Computed values

| compound | space group | system | functional | remark | result |
|---|---|---|---|---|---|
| lanthanum disilicide | I41/amd | La self-interstitial | r²SCAN | this method missed its lab check on diffusion in compounds; its lowest form is La on Si's site plus Si interstitial; a lower path may exist | energy of the saddle point for c-axis diffusion above the unreconstructed defect configuration 0.41 eV |
| V adatom on Al/V-terminated D022 Al3V(112) | - | ideal cut | PBEsol | the same calculation in r2SCAN missed its lab check on pure metals' adatoms; its lowest form is V on Al's site plus Al adatom; uses lower magnetic states in which it wasn't relaxed; this ideal face wouldn't be stable in equilibrium | E‡ for migration at right angles to [11-1], relative to the unreconstructed defect configuration 1.75 eV |